DFT results

Q: What does PET-OMat-S (machine-learned potential) give for TaNbCN (space group P-6) (-2% uniaxial strain along [0001])?
A: The volume per atom is 12 Å^3/atom.

Task: estimate the HSE06@PBE result for CdSnO2 (space group P4mm, No. 99).
Answer: calculated minimum vertical band gap 1.480 eV